First-principles data

the gas-phase reaction HN(CH3)2 + Si(OCH3)(OSiH3)3 → CH3OH + Si(OSiH3)3(N(CH3)2) (second reactant: a molecular model of a methoxy group; surface modeled: silica) was studied in r2SCAN-D4//ωB97X-D3(BJ) (remark: not checked against measurements), where its reaction enthalpy at 298 K equals 46.9 kJ/mol.
the gas-phase reaction Ir(EtCp)(CO)2 → Ir(EtCp)(CO) + CO was studied in optB88-vdW//PBE0-D3(BJ) (remark: not checked against measurements; a ground state's spin is unsure), where its reaction enthalpy at 298 K equals 291.3 kJ/mol.
Within r2SCAN-D4//PBE0-D3(BJ), the gas-phase reaction PhMe → cyclo[CCHCHCHCHCH] + CH3 (remark: not checked against measurements) is found to have a reaction enthalpy at 298 K of 396.4 kJ/mol.
Within r2SCAN-D4//ωB97X-D3(BJ), the reaction of MoOF₄ with SiH₄ to form MoO(SiH₃)F₃ and HF in the gas phase (remark: not checked against measurements) is found to have a reaction enthalpy at 298 K of 115.3 kJ/mol.